Q: What does r²SCAN give for AuPd3Sb (space group C2/c)?
A: The ΔH_f is -0.28 eV per atom.

Q: What does r2SCAN+rVV10 give for C28H24N2O4S4 (space group P-1)?
A: The ΔH_f is -0.13 eV per atom.

Q: What does r²SCAN give for BaNp4O12 (space group C2/m)?
A: The ΔH_f is -3.13 eV per atom.

Q: What does r²SCAN give for Gd3BiRu4O14 (space group R-3m)?
A: The ΔH_f is -2.10 eV per atom.

Q: What does r²SCAN give for Zn3Pr2Ge6 (space group Cmcm)?
A: The ΔH_f is -0.44 eV per atom.

Task: estimate the r²SCAN result for Fe4MnTi5 (space group P4/mmm).
Answer: ΔH_f -0.20 eV per atom

Task: estimate the r²SCAN result for Mn5Si3 (space group I4mm).
Answer: ΔH_f -0.24 eV per atom
Experiment gives Mn5Si3 (P63/mcm) a formation enthalpy of -231 kJ/mol (298 K).

Q: What does r²SCAN give for Sr2AcTaO6 (space group P21/c)?
A: The ΔH_f is -3.33 eV per atom.

Task: estimate the r2SCAN+U result for V2MgBa2Si4O14 (space group P1).
Answer: ΔH_f -3.00 eV per atom

Task: estimate the r2SCAN+U result for FeP4O12 (space group P-1).
Answer: ΔH_f -2.13 eV per atom

Q: What does r²SCAN give for Ga3Ag2Sr (space group Cmcm)?
A: The ΔH_f is -0.27 eV per atom.

Task: estimate the r²SCAN result for AlRhNiHf (space group F-43m).
Answer: ΔH_f -0.82 eV per atom

Q: What does r²SCAN give for MnLiO4 (space group Cmcm)?
A: The ΔH_f is -1.50 eV per atom.

Task: estimate the r²SCAN result for Rh3Mn (space group Cmmm).
Answer: ΔH_f -0.22 eV per atom

Q: What does r²SCAN give for CsRh2O4 (space group Pmmn)?
A: The ΔH_f is -1.18 eV per atom.

Q: What does r²SCAN give for PdFe2Sc6 (space group Immm)?
A: The ΔH_f is -0.19 eV per atom.

Q: What does r²SCAN give for In3PdRh2Mg3 (space group P-62m)?
A: The ΔH_f is -0.46 eV per atom.

Task: estimate the r2SCAN+rVV10 result for C10H8CdCl2I2N2 (space group P2_1/c).
Answer: ΔH_f -0.12 eV per atom

Task: estimate the r²SCAN result for BaPdPtAl2 (space group P4/nmm).
Answer: ΔH_f -0.85 eV per atom

Q: What does r2SCAN+U give for PuLa3O4Cl4 (space group Pmm2)?
A: The ΔH_f is -3.46 eV per atom.

Task: estimate the r²SCAN result for Zn11CuCa (space group C2/m).
Answer: ΔH_f -0.16 eV per atom

Q: What does r²SCAN give for Ni2NbZrGe4 (space group P4mm)?
A: The ΔH_f is -0.48 eV per atom.

Q: What does r2SCAN+rVV10 give for PCl5 (space group C2/m)?
A: The ΔH_f is -0.82 eV per atom.
In the lab, PCl5 (P4/n) shows a formation enthalpy of -106 kcal/mol (relative to white phosphorus).

Task: estimate the r2SCAN+rVV10 result for C11H14CuN4O7 (space group P-1).
Answer: ΔH_f -0.49 eV per atom